DFT results

BEEF-vdW on rev-vdW-DF2 geometries gives an ordered monolayer of the thiol C12H23F3S (R-SH → RS* + ½ H2, R = 12,12,12-trifluorododecyl) on pristine Co(0001) (coverage 3.81 molecules nm⁻², 1 per surface cell) (remark: not checked against measurements; uncertain by about 0.2 μB) an adsorbate-induced shift in the spin moment of the FM slab of -0.5 μB per molecule.